Simulation summary

Ca5Sn2As6 (Pbam) | r2SCAN+rVV10 | incompressibility: 50 GPa